According to PBEsol on r2SCAN+rVV10 geometries, the Mn_Ti defect at a head-to-tail 90° (101) domain wall in tetragonal PbTiO3 (charge state 0, defect at fractional coordinates (0.5, 0.5, 0.5) of the nonpolar parent cell, one defect per 89 Å² of domain wall) (remark: not checked against measurements; a lower bound) has a largest overall uphill energy for the domain wall to get past the defect, easier of the two directions of 0.122 eV, an overall DW propagation barrier across the defect site (harder direction) of 0.162 eV and an intrinsic domain-wall motion barrier (no defect) for the same wall area of 0.047 eV.

At the HSE06 on r2SCAN+rVV10 geometries level, (Y_Zr, V_O) defect pair at the 180° domain wall parallel to (010) in the polar orthorhombic Pca2₁ phase of ZrO2 (same tetragonal distortion in both domains, no polar-layer offset, q = +1, complex at nonpolar parent coordinates (0, 0, 0) and (-0.25, -0.25, 0.25), 3-coordinate O site, 54 Å² of DW per complex, DW motion without O leaving its cation tetrahedron) (remark: not checked against measurements; the wall slides freely from some places; only estimated from the clean wall's barrier; uncorrected for its images' field, which can attract the wall) shows a largest overall uphill energy for the domain wall to get past the defect, easier of the two directions of 1.011 eV and an overall DW propagation barrier across the defect site (harder direction) of 1.044 eV.

According to HSE06 on r2SCAN+rVV10 geometries, scandium replacing aluminum paired with oxygen replacing nitrogen at the 180-degree domain wall on (10-10) in wurtzite AlN (inversion domain boundary of zigzag IDB* type, charge state +1, defect occupying (0.333, 0.667, 0) and (-0.333, 0.333, 0) in paraelectric-cell coordinates, wall area per defect 185 Å², wall advancing as a flat plane) (remark: not checked against measurements; the path didn't fully converge; uncorrected for its images' field, which can attract the wall) has a largest overall uphill energy for the domain wall to get past the defect, easier of the two directions of 6.177 eV and an overall DW propagation barrier across the defect site (harder direction) of 6.183 eV.

At the r2SCAN+rVV10 level, Y_Hf at the 180° domain wall on (110) in polar orthorhombic Hf0.5Zr0.5O2 (space group Pca2_1) (with the tetragonal pattern reversed and the polar layers in register, cations ordered in planes that alternate along c, charge -1, defect at (0, 0, 0) of the non-polar parent's cell, one defect per 74 Å² of wall, wall moving with oxygen crossing the cation plane) (remark: not checked against measurements; depends on the cell's width; uncorrected for its images' field, which can attract the wall) shows a largest overall uphill energy for the domain wall to get past the defect, easier of the two directions of 0.303 eV and an overall DW propagation barrier across the defect site (harder direction) of 0.346 eV.

According to r2SCAN on r2SCAN+rVV10 geometries, the F_O defect at a head-to-tail 90° (101) domain wall in tetragonal PbTiO3 (charge state +1, defect at fractional coordinates (0.5, 0.5, 0) of the nonpolar parent cell, one defect per 89 Å² of domain wall) (remark: not checked against measurements; the periodic cell distorts the wall's potential step; uncorrected for its images' field, which can attract the wall; a lower bound) has a largest overall uphill energy for the domain wall to get past the defect, easier of the two directions of 0.275 eV and an overall DW propagation barrier across the defect site (harder direction) of 0.285 eV.

At the LDA on r2SCAN+rVV10 geometries level, an O vacancy at the 180° domain boundary on the (100) plane in polar Pca2₁ HfO2 (with the tetragonal pattern reversed and the polar layers in register, charge 0, defect at (0.25, 0.75, 0.25) of the non-polar parent's cell, 3-fold O site, one defect per 51 Å² of wall, wall moving with oxygen crossing the cation plane) (remark: not checked against measurements; the wall slides freely from some places) shows a largest overall uphill energy for the domain wall to get past the defect, easier of the two directions of 0.454 eV and an overall DW propagation barrier across the defect site (harder direction) of 0.478 eV.

At the r2SCAN+rVV10 level, La_Hf at the 180° domain wall on (010) in polar orthorhombic Hf0.5Zr0.5O2 (space group Pca2_1) (same tetragonal pattern in both domains, no polar-layer offset, cation species alternating by plane along [001], defect charge -1, site (0, 0, 0) of the nonpolar parent cell, wall area per defect 53 Å², wall moving by the shift-inside path (O stays within its cation tetrahedron)) (remark: not checked against measurements; the wall slides freely from some places; a well on the path isn't counted; uncorrected for its images' field, which can attract the wall) shows a largest overall uphill energy for the domain wall to get past the defect, easier of the two directions of 0.348 eV and an overall DW propagation barrier across the defect site (harder direction) of 0.532 eV.

According to HSE06 on r2SCAN+rVV10 geometries, B in place of Al paired with Sc in place of Al at the 180° domain wall on (10-10) in wurtzite AlN (the zigzag inversion boundary IDB*, charge 0, defect at (0.333, 0.667, 0) and (-0.667, -0.333, 0) of the non-polar parent's cell, one defect per 93 Å² of wall, wall moving held flat) (remark: not checked against measurements) has a largest overall uphill energy for the domain wall to get past the defect, easier of the two directions of 3.271 eV, an overall DW propagation barrier across the defect site (harder direction) of 3.271 eV and an intrinsic domain-wall motion barrier (no defect) for the same wall area of 3.071 eV.